Computed values

compound & space group & system & experiment & functional & remark & result \\
\hline
orthorhombic PZT 50/50 & Amm2, no. 38 & biaxially strained by -1.5% in the (001) plane & - & MACE-MPA-0 (machine-learned potential) & - & energy relative to the unstrained cell 2.121 meV/atom; mean in-plane stress, positive in tension -1.413 GPa \\
trigonal CdHgSSe & P3m1, no. 156 & -0.8% [0001] uniaxial strain & - & DFT-HSE06 & - & theoretical band gap 0.51 eV \\
monoclinic La₈N₄S₃Se₃ & Pm, no. 6 & biaxially strained by -2.25% in the (001) plane & - & DFT-PBEsol & - & theoretical smallest direct gap 1.420 eV \\
hexagonal CoFe & P6̄m2, no. 187 & - & CoFe (ordered CsCl type, Pm-3m): ordered moment 3.05 μB (for Fe, approximate) & DFT-r2SCAN & not the ground state & density of states within about 0.2 eV of the Fermi level 1.163 states/eV per atom; spin polarisation near the Fermi level -78.30 %; largest spin moment on one atom 2.775 μB \\